Compound & Case & Theory & Remark & Result \\
\hline
non-crystalline Si$_{3}$N$_{4}$ with 4.3 surface NH$_{2}$ and 4.3 surface NH per square nanometer & reaction N-H* + Ru(dmbd)(CO)3 → N-Ru(CO)3(dmbd·H)* (Ru(dmbd)(CO)3 = tricarbonyl(2,3-dimethylbutadiene)ruthenium), 1.16 nm² cell, gas at 10 Pa & transition-state theory on HSE06-D3(BJ)//r2SCAN+rVV10 & r2SCAN+rVV10 missed its lab check on sticking probabilities; a lower path may exist; its edge-sharing tetrahedra may be unusually reactive; one patch of a glass that a learned potential made; the product can fall back, so it assumes a further step that takes 1 s; the slab has a lower form; with estimated vibrations & lg(r$_{net}$ / s⁻¹) per site, competing pathways excluded, T = 150 °C -19.9; lg(r$_{net}$ / s⁻¹) per site, competing pathways excluded, T = 250 °C -18.7; lg(r$_{net}$ / s⁻¹) per site, competing pathways excluded, T = 350 °C -17.9; lg(r$_{net}$ / s⁻¹) per site, competing pathways excluded, T = 450 °C -17.2 \\
amorphous SiO$_{2}$ surface with an OH density of 4.1 nm⁻² & reaction MoF6 → MoF5* + F* at a full inhibitor layer of acetylacetone (enol) (bound by Hacac → C5H7O2* + H*; 0.7 per nm²), 1.45 nm² cell, gas at 10 Pa & transition-state theory on rev-vdW-DF2//r2SCAN+rVV10 & not checked against measurements; a product has no bond to the surface, and might desorb; from a constrained structure, not a true saddle; one patch of a glass that a learned potential made; the product can fall back, so it assumes a further step that takes 1 s; the slab has a lower form; with estimated vibrations & lg(r$_{net}$ / s⁻¹) per site, competing pathways excluded, T = 250 °C -4.1; lg(r$_{net}$ / s⁻¹) per site, competing pathways excluded, T = 400 °C -4.8; lg(r$_{net}$ / s⁻¹) per site, competing pathways excluded, T = 550 °C -6.1 \\